Calculated properties

According to r²SCAN+rVV10, against HSE06's band edges, the point defect Sr(Ac) in AcH2I (#164) has a depth ΔE of the deepest defect level from the closer of E_c and E_v of 1.39 eV, a depth of the donor charge transition level from the CBM of 2.12 eV and a dopant acceptor level above the VBM of 1.39 eV. At the r2SCAN meta-GGA level, Sc2Mn3Ir (#12) shows a stabilisation of the most favourable collinear or non-collinear magnetic structure with respect to FM of 215 meV per magnetic atom. At the r2SCAN meta-GGA level, Mo3Zn3B (#227) shows a volume of 13.4 A^3/atom. At the HSE06 hybrid DFT level, K2AgAs (#63) shows a computed band gap E_g of 1.72 eV. At the HSE06 hybrid DFT level, Rb3(O2)2F (#71) shows a computed min. direct gap of 2.31 eV. At the HSE06 hybrid DFT level, Cd4TeSeS2 (#121) shows a computed band gap E_g of 1.59 eV. At the the study of a defect (r²SCAN+rVV10, along one configuration coordinate) level, the point defect Na(Cd) in Mg4CdSe5 (#156) shows a full width at half height of the defect luminescence band at 300 K of 0.52 eV and a defect electron-phonon coupling strength (Huang-Rhys S) of 37.9. At the HSE06 hybrid DFT level, AgGaTeSe (#9) shows a computed min. direct gap of 1.28 eV and a computed fundamental gap including spin–orbit effects of 1.16 eV. According to r2SCAN meta-GGA, Y5ScN6 (C2/m) has a bulk modulus K of 174 GPa. At the r²SCAN+rVV10 level, Rb2Bi4Se7 (#11) shows a volume of 31.8 A^3/atom. At the anisotropic Eliashberg theory in r²SCAN level, MAX-phase Mo2GaC shows an anisotropic Migdal–Eliashberg critical temperature T_c calculated with r²SCAN of 10.8 K. In experiments on it, the superconducting temperature is 4.1 K. According to r2SCAN meta-GGA, LaTi2Ir2 (#139) has a volume of 20.0 A^3/atom. According to r2SCAN meta-GGA, the (21-31) Ca4Mg3H14 surface (#189) has a γ_surf of 0.70 J/m². At the r2SCAN meta-GGA level, RhNb15N16 (#42) shows an E_f of -1.18 eV/atom. According to r²SCAN+rVV10, Rb3Tl3Bi2 (Cmcm) has a modulus of rigidity of 7 GPa and a tensile modulus of 19 GPa. At the the study of adsorption in HSE06 (starting from r²SCAN's structures) level, the (10-14) surface of TiVC2 (R-3m) shows a hybrid-DFT (HSE06) adsorption energy for *H of -0.20 eV, an adsorption energy E_ads of OH calculated with the HSE06 hybrid functional of 0.208 eV and an atomic hydrogen adsorption energy minus OH adsorption energy with the HSE06 hybrid functional of -0.41 eV. According to r²SCAN0, Ba7Sr8PrO16 (#166) (remark: 4f levels left out) has a computed band gap E_g of 0.00 eV. At the r2SCAN meta-GGA level, Ca48SnGe7O64 (#225) shows a magnetic moment per atom of 0.00 μB/atom. At the HSE06 hybrid DFT level, Ba4InSbO8 (Cmmm) shows a computed min. direct gap of 4.30 eV. According to r2SCAN meta-GGA, YCuTe2 (#156) has an E_f of -1.06 eV/atom. At the r2SCAN meta-GGA level, Ru2Sn (#62) shows a minimum anti-site pair energy of -0.03 eV. At the HSE06 hybrid DFT level, La3BiO6 (Ia-3) shows a computed min. direct gap of 3.65 eV and a computed fundamental gap including spin–orbit effects of 3.21 eV. According to r²SCANh, Ba8Ca7La8Bi8SnO48 (#12) has a volume of 15.3 A^3/atom. At the r2SCAN meta-GGA level, the (0001) V6MnGa surface (#166) shows a vacuum work function of 4.42 eV. According to r²SCAN+rVV10, Y3GaC (#221) has a bulk modulus K of 86 GPa. According to HSE06 hybrid DFT, Ba3Si6O9N4 (#143) has an E_f of -2.51 eV/atom. According to r2SCAN meta-GGA, Sr3Ag4Ga4 (#71) has a bulk modulus K of 50 GPa. At the r²SCAN+rVV10 level, Bi24ReTe23Se24 (#1) shows a volume of 31.6 A^3/atom. At the r2SCAN meta-GGA level, La4RhSi5O18 (P1) shows a mass per unit volume of 4.56 g/cm³, an E_compound − E_competing phases of 141 meV/atom and a cohesive energy of the solid of 6.44 eV/atom. According to r2SCAN meta-GGA, Cd5SeS4 (#160) has a volume of 26.1 A^3/atom. At the r²SCAN+D4 level, BiSb7Te12 (#12) shows an elongation ratio of the Wulff shape of 1, an equilibrium crystal shape (ECS) flatness of 2.47, a largest {hkl} Wulff area fraction of 51 %, a surface energy weighted by Wulff facet area fractions of 0.24 J/m², an energy of formation of a 5 nm nanocrystal of -0.075 eV/atom and a Wadell sphericity of the Wulff polyhedron of 0.80. At the r2SCAN meta-GGA level, the point defect Cl(i) in strontium monoaluminate (SrAl2O4) (#173) shows an interstitial chlorine binding energy of -1.13 eV, a ΔV on adding one Cl atom of 5.7 Å^3 and a M_tot(host cell + one Cl atom) − M_tot(host cell) of 1 μ_B.